Computed values

Crystal & System & Theory & Remark & Result \\
\hline
α-cristobalite SiO$_{2}$(101) with 4.9 single Si-OH groups per nm² & reaction O-Hf(C5H5)(NMe2)2* → O-Hf(C5H5)(NMeCH2)* + HNMe2 (hydrogen transfer between ligands; following O-H* + HfCp(NMe2)3 → O-Hf(C5H5)(NMe2)2* + HNMe2; the grafted Hf is bonded to one O of the surface), 1.63 nm² cell & transition-state theory on rev-vdW-DF2//r2SCAN+rVV10 & not checked against measurements & log10 of the rate constant of crossing the barrier in s⁻¹ (100 °C) -5.5; log10 of the rate constant of crossing the barrier in s⁻¹ (200 °C) -1.6; log10 of the rate constant of crossing the barrier in s⁻¹ (300 °C) 0.9; log10 of the rate constant of crossing the barrier in s⁻¹ (400 °C) 2.7 \\
Si(100)-(2×1) fully covered by NH$_{2}$–Si–Si–H dimers, all oriented the same way within the row & etch step (*Si)2(*SiH)Si(NH2) + H2O(g) + H2O(g) → (*Si)(*SiH)Si(NH2)(OH) + *SiH + H2O(g) (H2O breaking the Si-Si back bond, with a second H2O as the proton's relay), 1.18 nm² cell & transition-state theory on r2SCAN+rVV10 & this method missed its lab check on barriers & log10 of the rate constant of crossing the barrier in s⁻¹ (from the adsorbed state, 25 °C) -16.7; log10 of the rate constant of crossing the barrier in s⁻¹ (from the adsorbed state, 250 °C) -4.7; log10 of the rate constant of crossing the barrier in s⁻¹ (from the adsorbed state, 600 °C) 1.6 \\
otherwise clean Si(001)-2×1 with rebonded SB steps & reaction H* + H* → H2(g) (recombinative desorption) at two neighbouring rebonded atoms at a step's foot (Ge-H and Ge-H), 4.73 nm² cell & transition-state theory on RPBE//r2SCAN+rVV10 & r2SCAN+rVV10 missed its lab check on barriers; a structure isn't fully relaxed; the steps were kept buckled, though a level form with spins is lower in some methods & log10 of the rate constant of crossing the barrier in s⁻¹ (400 °C) 3.7; log10 of the rate constant of crossing the barrier in s⁻¹ (600 °C) 5.9; log10 of the rate constant of crossing the barrier in s⁻¹ (800 °C) 7.3; log10 of the rate constant of crossing the barrier in s⁻¹ (1000 °C) 8.2 \\